crystal & case & functional & remark & adsorption Gibbs free energy ΔG$_{ads}$(T, p) at T = 200 °C and p = 10 Pa, harmonic approximation [eV] & adsorption Gibbs free energy ΔG$_{ads}$(T, p) at T = 300 °C and p = 10 Pa, harmonic approximation [eV] & adsorption Gibbs free energy ΔG$_{ads}$(T, p) at T = 400 °C and p = 10 Pa, harmonic approximation [eV] \\
\hline
SiH3Br adsorbed on Mo(110) & - & rev-vdW-DF2 & this method missed its lab check on binding energies; some starts fell apart, so it may be short-lived & -1.37 & -1.12 & -0.87 \\
SiHBr$_{3}$ adsorbate on the silicon-terminated (112) face of tetragonal-phase MoSi$_{2}$ & - & rev-vdW-DF2 & this method missed its lab check on binding energies & 0.78 & 1.04 & 1.29 \\
EtCpH adsorbed on Ru(10-15) & EtCpH: 1-ethylcyclopentadiene & RPBE//rev-vdW-DF2 & the same calculation in rev-vdW-DF2 missed its lab check on binding energies & 0.05 & 0.35 & 0.64 \\
SiCl$_{3}$I on the Si/Ti-terminated C54 TiSi$_{2}$(131) surface (a < b < c setting) & - & rev-vdW-DF2 & this method missed its lab check on binding energies; an adsorbate has partly split; some starts fell apart, so it may be short-lived & -1.06 & -0.81 & -0.57 \\